r2SCAN+rVV10 with HSE06 band edges gives F-43m TiPtGe(110) on I-42d CuGaS2(110) a valence band offset of the film with respect to the substrate of 0.480 eV and a conduction band offset of the film with respect to the substrate of -0.199 eV.
r2SCAN+rVV10 with HSE06 band edges gives BAs(110) grown on Ba₂ZrS₄(001) a valence band offset of the film with respect to the substrate of 1.76 eV and a conduction band offset of the film with respect to the substrate of 2.15 eV.